First-principles data

crystal	system	method	remark	result
clean Rh(111) surface	O atom (in CO; bonded to C) of the adsorbed product of the step CoCp(CO)2 → Co(C5H5)(CO)* + CO*, adsorption density 1.01 nm⁻²	r2SCAN+rVV10	the product may have lower forms	O–C bond length 1.19 Å; Δz above the uppermost heavy atom of the adsorbate-free surface 2.6 Å
bare Si(100), with buckled dimers (p(2×2))	O atom (bonded to C; 4.1 Å above the adsorbate-free surface's top heavy atom) of intact adsorbed W(CO)6, coverage 0.85 per nm²	r2SCAN+rVV10	at best metastable, as a reacted form is lower	O–C bond length 1.14 Å
4H-silicon carbide	As atom occupying a Si lattice site next to the O interstitial, polytype 4H, defect charge +1, local symmetry C1	PBEsol at r2SCAN's lattice	-	oxygen–carbon bond distance in the defect center 1.379 Å
clean Ru(0001) surface	O atom (in CO; bonded to C) of reacted tricarbonyl(1,3-cyclohexadiene)ruthenium (split into C8H8O2Ru (on Ru) and CO (on Ru)), adsorption density 0.99 nm⁻²	r2SCAN+rVV10	other products may be lower	O–C bond length 1.19 Å; Δz above the uppermost heavy atom of the adsorbate-free surface 2.6 Å
β-Si3N4(0001) surface with 6.0 NH2 and 6.0 NH groups per nm²	O atom (in C9H21O3Ti; bonded to C and Ti; one of 3 alike) of the adsorbed product of the step N-H* + Ti(OiPr)4 → N-Ti(OiPr)3* + iPrOH, adsorption density 0.67 nm⁻²	r2SCAN+rVV10	the product may have lower forms	O–C bond length 1.41 Å; O–Ti bond length 1.80 Å; Δz above the uppermost heavy atom of the adsorbate-free surface 2.9 Å
amorphous SiO2 with 4.1 Si-CH3 per nm²	O atom (in C3H6O; bonded to C, and to Si of the surface) of reacted acetone (turned into C4H9O (with CH3 from the slab, on Si)), coverage 0.69 per nm²	r2SCAN+rVV10	one small patch, and a learned potential made the glass; other products may be lower	O–C bond length 1.45 Å; O–Si bond length to the surface 1.62 Å; Δz above the uppermost heavy atom of the adsorbate-free surface -0.5 Å
surface-hydroxylated m-HfO2(-111) (2.3 OH_t and 2.3 OH_br per nm²)	O atom (in C2F3O2; bonded to C, and to Hf of the surface; one of 2 alike) of the adsorbed product of the step OH* + CF3COOH → O2CCF3* + H2O, adsorption density 0.76 nm⁻²	r2SCAN+rVV10	the product may have lower forms	O–C bond length 1.26 Å; O–Hf bond length to the surface 2.19 Å; Δz above the uppermost heavy atom of the adsorbate-free surface 0.1 Å
bare Mo(110)	O atom (bonded to C, and to 2 Mo of the surface; one of 2 alike) of intact adsorbed W(CO)6, coverage 0.89 per nm²	r2SCAN+rVV10	partly dissociated, with a bond stretched by over 18%	O–C bond length 1.36 Å; minimum adsorbate–substrate bond length d(O–Mo) 2.12 Å; maximum O–Mo bond distance to the substrate 2.37 Å; Δz above the uppermost heavy atom of the adsorbate-free surface 1.8 Å
bare RuAl(110)	O atom (bonded to C and Si, and to Al of the surface; one of 2 alike) of intact adsorbed Si(OEt)4, coverage 1.00 per nm²	r2SCAN+rVV10	at best metastable, as a reacted form is lower	O–C bond length 1.43 Å; O–Si bond length 1.90 Å; O–Al bond length to the surface 1.89 Å; Δz above the uppermost heavy atom of the adsorbate-free surface 2.0 Å
bare a-InGaZnO4	O atom (in C2H3O2; bonded to C, and to In of the surface) of reacted acetic acid (split into C2H3O2 (on In and Zn) and H (on O)), adsorption density 0.86 nm⁻²	r2SCAN+rVV10	one small patch, and a learned potential made the glass; other products may be lower	O–C bond length 1.26 Å; O–In bond length to the surface 2.21 Å; Δz above the uppermost heavy atom of the adsorbate-free surface 0.4 Å
clean W(110) surface	O atom (in C4H10AlO; bonded to C and Al, and to W of the surface) of reacted AlMe2(OiPr) (split into C4H10AlO (on W) and CH3 (on W)), adsorption density 0.88 nm⁻²	r2SCAN+rVV10	other products may be lower	O–C bond length 1.45 Å; O–Al bond length 1.82 Å; O–W bond length to the surface 2.13 Å; Δz above the uppermost heavy atom of the adsorbate-free surface 2.3 Å